Computed values

bare Cu(110), reaction Ru(EtCp)2 → C14H17Ru* + H* (by C-H scission; Ru(EtCp)2 = bis(ethylcyclopentadienyl)ruthenium), 1.08 nm² cell, gas at 10 Pa by transition-state theory on r²SCAN+rVV10 (remark: this method missed its lab check on sticking probabilities) -> common logarithm of the rate coefficient for the reverse process (per second) at 250 °C 2.5, log10 of the fraction of impinging molecules that react at 250 °C -0.1
W (110), bare, reaction C2H5S* → C2H5* + S* at a full inhibitor layer of diethyl sulfide (bound by Et2S → C2H5S* + C2H5*; 2.7 per nm²), 1.48 nm² cell by transition-state theory on optB88-vdW//r²SCAN+rVV10 (remark: r2SCAN+rVV10 missed its lab check on layers' densities and losses; the products may lie far above their lowest places; with estimated vibrations) -> common logarithm of the rate coefficient for the reverse process (per second) at 250 °C 2.4
a-Si3N4 with an areal density of 4.3 per nm² for NH2 and 4.3 per nm² for NH, reaction CCTBA → Co2(CO)5(C6H10)* + CO (CCTBA = dicobalt hexacarbonyl tert-butylacetylene), 1.16 nm² cell, gas at 10 Pa by transition-state theory on optB88-vdW//r²SCAN+rVV10 (remark: r2SCAN+rVV10 missed its lab check on sticking probabilities; a lower, reacted state exists; its edge-sharing tetrahedra may be unusually reactive; one patch of a glass that a learned potential made; the reference surface relaxed to a lower form; the slab has a lower form) -> common logarithm of the rate coefficient for the reverse process (per second) at 250 °C 7.9, log10 of the fraction of impinging molecules that react at 250 °C -6.2
TiN (100), bare, reaction RuO4 → RuO3* + O* at a full inhibitor layer of methanethiol (bound by MeSH → CH3S* + ½ H2; 6.2 per nm²), 1.78 nm² cell, gas at 10 Pa by transition-state theory on r²SCAN+rVV10 (remark: not checked against measurements; from a constrained structure, not a true saddle; includes a rearrangement of the surface; with estimated vibrations) -> common logarithm of the rate coefficient for the reverse process (per second) at 250 °C 12.5